Calculated properties

gaseous Rh(CH3O)3 by PBE0-D3(BJ)//ωB97X-D3(BJ) → energy of the triplet relative to the singlet 28.2 kJ/mol